Simulation summary

Ge(100)-(2×1):H with H–Ge–Ge–H dimers, surface Ge atom (bonded to 3 Ge, and to Mg of the adsorbate; 0.1 Å above the adsorbate-free surface's top heavy atom) beside the adsorbed product of the step Ge-H* + MgCp2 → Ge-Mg(C5H5)* + CpH, at a coverage of 0.78/nm² by r2SCAN ΔSCF on r2SCAN+rVV10 geometries (remark: its lab check passed, but had no case like this; a 3p hole stands in for the 3d one; the product may have lower forms) → core-level Ge 3d5/2 binding energy (from the vacuum level of the adsorbate-free surface, calibrated to one measured line) 33.36 eV, core-level Ge 3d5/2 binding-energy shift (relative to the substrate's own line) -0.30 eV, initial-state part of the Ge 3d5/2 shift (relative to the substrate's own line) -0.35 eV, final-state (screening) part of the Ge 3d5/2 shift (relative to the substrate's own line) 0.05 eV